DFT results

VAuAl (P6_3/mmc) by HSE12 (remark: not the ground state; without LO-TO splitting) → highest zone-center phonon 308 cm⁻¹
CsZn4BiAs2 (P4/mmm), +2% uniaxial strain along [001] by HSE06 (remark: without LO-TO splitting) → highest zone-center phonon 217 cm⁻¹